First-principles data

We ran PET-OMat-S (machine-learned potential) on tetragonal Pb$_{3}$HgSe$_{4}$ (space group #123) and found that its K$_{0}$ is 46 GPa.

We ran GGA-PBEsol on orthorhombic Cd$_{4}$SnS$_{3}$Se$_{2}$ (space group #44) and found that its K$_{0}$ is 73 GPa.

When cubic V$_{4}$SiTe$_{8}$ (space group #216) is calculated with GGA-PBEsol, the K$_{0}$ is 62 GPa.

We ran GGA-PBEsol on monoclinic Ag$_{2}$CdGeSe$_{3}$Te (space group #8) and found that its K$_{0}$ is 51 GPa.

When tetragonal AgGa$_{2}$AsSe$_{2}$ (space group #119) is calculated with GGA-PBEsol, the K$_{0}$ is 62 GPa.

We ran GGA-PBEsol on monoclinic YSc$_{3}$Ga$_{2}$N$_{6}$ (space group #10) and found that its K$_{0}$ is 191 GPa.

When trigonal ordered HgS$_{0.25}$Se$_{0.5}$Te$_{0.25}$ (space group #156) is calculated with Stillinger-Weber (force field), the K$_{0}$ is 51 GPa.

We ran PET-MAD-S 1.6 (machine-learned potential) on tetragonal ordered CsLiTe$_{0.75}$Se$_{0.25}$ (space group #107) and found that its K$_{0}$ is 17 GPa.